Calculated properties

formula & symmetry & system & functional & remark & result & lab value \\
\hline
MnOs6Al5 & Cmmm, #65 & using the MnFe6Al5 cell parameters & r²SCAN-L & - & density of states within about 0.4 eV of the Fermi level 0.467 states/eV per atom; spin polarisation near the Fermi level 3.75 %; largest spin moment on one atom 2.055 μB & - \\
nevskite (BiSe) & P-3m1, #164 & - & r²SCAN+D3(BJ) & - & lattice constant a 4.213 Å; lattice constant c 23.39 Å; density 7.977 g/cm³; mean distance to the nearest neighbour 2.922 Å; shortest distance from Se to its first shell of neighbours 2.858 Å; longest distance from Se to its first shell of neighbours 3.095 Å & a = 5.99 Å (298 K), density = 7.98 g/cm³ \\
orthorhombic CsPbBr3 & - & uniaxial strain ε = +2% along [001] & r2SCAN & - & energy relative to the unstrained cell 0.766 meV/atom; uniaxial stress, positive in tension 0.339 GPa & - \\
HfMn2Zn3 & P4/mmm, #123 & - & PBEsol & not the ground state & net moment 1.00 μB per atom & - \\